## Ta2BaNaO6 [#65], neutral vacant Ta site, relative to the pure elements, supercell of 30 atoms
r²SCAN results
E_f: 9.45 eV

## Ti2FeCoSb2 [R3m], neutral Sb-on-Co antisite, 24-atom cell, from the pure elements
GAM results
remark: doubtful: it includes the strain energy of another functional's geometry
E_f: 2.51 eV

## Al3V12Ge [#47], neutral antisite vanadium on the Al sublattice (site 2 of 2), relative to the pure elements, supercell of 32 atoms
r²SCAN+SOC results
E_f: 0.35 eV

## Nb4B2SnS [#187], neutral vacant S site, relative to the pure elements, supercell of 32 atoms
GGA-PBEsol results
E_f: 3.87 eV

## Al6Cd4O12Te [#217], neutral antisite Al on the Cd sublattice, relative to the pure elements, supercell of 46 atoms
MACE-MPA-0 (machine-learned potential) results
E_f: -1.49 eV

## Al2HfSc9 [#123], neutral vacant Sc site (site 1 of 4), relative to the pure elements, supercell of 24 atoms
vdW-DF-C09 results
remark: doubtful: it includes the strain energy of another functional's geometry
E_f: 2.84 eV

## BiInNa2I6 [#146], neutral vacant Na site (site 2 of 2), relative to the pure elements, supercell of 40 atoms
PET-OMat-S+D3(BJ) (machine-learned potential) results
E_f: 2.25 eV

## Ag6ZnSn2 [Immm], neutral Zn-on-Ag antisite (11-fold site), 27-atom cell, from the pure elements
rMS-RPBEl results
remark: doubtful: it includes the strain energy of another functional's geometry
E_f: 0.03 eV